DFT results

| formula | symmetry | method | density of states within about 0.4 eV of the Fermi energy [states/eV per atom] |
|---|---|---|---|
| Ru4 Sn6 Y1 | I-42m | r²SCAN | 0.562 |